Formula & Space group & System & Method & Remark & Result \\
\hline
Sc4Ni6SiGe & P-3m1, no. 164 & - & r²SCAN & - & density of states within about 0.4 eV of the Fermi level 0.562 states/eV per atom \\
Pt2Ni3TiAl6 & Amm2 & +2.25% uniaxial strain along [100] & GGA-PBEsol & doubtful: the average over energy may be far from the value at the Fermi level itself, and can even change the other way & density of states within about 0.4 eV of the Fermi level 0.473 states/eV per atom \\
Zr3Ni4Ge2Si2 & Immm, no. 71 & +2% biaxial strain parallel to (010) & HSE & - & density of states within about 0.4 eV of the Fermi level 0.283 states/eV per atom; energy relative to the unstrained cell 12.03 meV/atom; mean in-plane stress, positive in tension 6.296 GPa \\
InB7P6As2 & P3m1 & - & PBEsol+D3(BJ) & - & density of states within about 0.4 eV of the Fermi level 0.113 states/eV per atom \\
Sc5Ge3 & P63/mcm, no. 193 & - & GGA-PBEsol & doubtful: the average over energy may be far from the value at the Fermi level itself, and can even change the other way & density of states within about 0.4 eV of the Fermi level 0.669 states/eV per atom \\
Sr3MnFeO7 & Cmmm, no. 65 & - & HSE & - & density of states within about 0.4 eV of the Fermi level 0.076 states/eV per atom; spin polarisation near the Fermi level 96.86 %; largest spin moment on one atom 3.568 μB \\
Y6AsBi3Sb2 & C2, no. 5 & uniaxial strain ε = +3% along [100] & GGA-PBEsol & - & density of states within about 0.4 eV of the Fermi level 0.187 states/eV per atom; energy relative to the unstrained cell 5.344 meV/atom; uniaxial stress, positive in tension 2.143 GPa \\
C4N5Se3 & P-1 & on the lattice of C4N5S3 & r2SCAN+D3(BJ) & - & density of states within about 0.4 eV of the Fermi level 0.172 states/eV per atom \\
Pd3Ni3Ag2AuGa6 & R3 & - & GGA-PBEsol & - & density of states within about 0.4 eV of the Fermi level 0.465 states/eV per atom \\
Ru6Al5Ge & Cmmm, no. 65 & - & SCAN & - & density of states within about 0.4 eV of the Fermi level 0.630 states/eV per atom \\
Ta2Mo8AlNi & P-1, no. 2 & - & r²SCAN & - & density of states within about 0.4 eV of the Fermi level 0.843 states/eV per atom \\
AgCuAuI2Br2 & C2, no. 5 & - & GFN1-xTB (tight binding) & doubtful: it relaxed to a cell whose proportions differ from the given one's by over 8% & density of states within about 0.4 eV of the Fermi level 1.491 states/eV per atom \\
Ca4Pt4Si3Ge & R3, no. 146 & - & r²SCAN & - & density of states within about 0.4 eV of the Fermi level 0.254 states/eV per atom \\
Ti4CdAu & Pmmn & - & GGA-PBEsol & - & density of states within about 0.4 eV of the Fermi level 0.928 states/eV per atom; shear modulus (Hill average) 43.13 GPa; Young's modulus (Hill average) 116.2 GPa; Poisson's ratio (Hill average) 0.347; longitudinal speed of sound in a polycrystal 4.746 km/s; transverse speed of sound in a polycrystal 2.300 km/s \\
TaCoNiGa & F-43m, no. 216 & - & HSE12s & - & density of states within about 0.4 eV of the Fermi level 0.652 states/eV per atom \\
Ga2B5As2Sb5 & R3m, no. 160 & - & GGA-PBEsol & - & density of states within about 0.4 eV of the Fermi level 0.172 states/eV per atom \\
Hf5PbSe8 & C2/m & +1% biaxial strain in the (100) plane & rVV10 & - & density of states within about 0.4 eV of the Fermi level 0.509 states/eV per atom; energy relative to the unstrained cell 1.802 meV/atom; mean in-plane stress, positive in tension 1.128 GPa \\
FeRuO4 & Imm2, no. 44 & - & GGA-PBEsol & - & density of states within about 0.4 eV of the Fermi level 0.707 states/eV per atom; largest spin moment on one atom 1.232 μB \\
Fe13Ge3 & Pm-3m & +1.5% uniaxial strain along [111] & r²SCAN & - & density of states within about 0.4 eV of the Fermi level 0.663 states/eV per atom; spin polarisation near the Fermi level -42.85 %; largest spin moment on one atom 2.773 μB \\
Hf2Te & C2/m, no. 12 & +3% biaxial strain parallel to (001) & MS-PBEl & - & density of states within about 0.4 eV of the Fermi level 0.722 states/eV per atom \\
WTiMo2S8 & Imm2, no. 44 & - & rev-vdW-DF2 & - & density of states within about 0.4 eV of the Fermi level 0.303 states/eV per atom \\
alpha-titanium aluminum carbide 312 & - & [1-100]–[0001] shear strain: +3% & vdW-DF-cx & - & density of states within about 0.4 eV of the Fermi level 0.327 states/eV per atom \\
FeIr3 & Pm-3m & +1.5% biaxial strain in the (111) plane & r²SCAN & - & density of states within about 0.4 eV of the Fermi level 0.926 states/eV per atom; largest spin moment on one atom 3.158 μB \\
Co3AuSn2 & P-3m1, no. 164 & magnetic ordering: ferromagnetic & mTASK & - & density of states within about 0.4 eV of the Fermi level 0.554 states/eV per atom; spin polarisation near the Fermi level -50.21 %; largest spin moment on one atom 1.537 μB \\
TiMnIrRu & P4/nmm, no. 129 & - & HSE & - & density of states within about 0.4 eV of the Fermi level 0.389 states/eV per atom; spin polarisation near the Fermi level 52.22 %; largest spin moment on one atom 4.181 μB \\
FeZn6 & Fm-3m, no. 225 & non-spin-polarized & HSE & - & density of states within about 0.4 eV of the Fermi level 0.275 states/eV per atom \\
Sr3ZnBi2O9 & P-3m1 & - & GGA-PBEsol & - & density of states within about 0.4 eV of the Fermi level 0.303 states/eV per atom \\
SrMg2Ir4Si4 & I-42m, no. 121 & external pressure of 7.5 GPa & MS0 & - & density of states within about 0.4 eV of the Fermi level 0.374 states/eV per atom \\
NiPdGe2O8 & Imm2, no. 44 & - & TM & doubtful: the average over energy may be far from the value at the Fermi level itself, and can even change the other way & density of states within about 0.4 eV of the Fermi level 0.250 states/eV per atom \\
Ge8SiC7 & P3m1, no. 156 & - & r²SCAN & - & density of states within about 0.4 eV of the Fermi level 0.227 states/eV per atom \\
BaSrCa2Zn4Si4 & C2/m, no. 12 & - & SCAN & doubtful & density of states within about 0.4 eV of the Fermi level 0.217 states/eV per atom \\
SbAlPAs & Cm, no. 8 & - & WC & - & density of states within about 0.4 eV of the Fermi level 0.185 states/eV per atom \\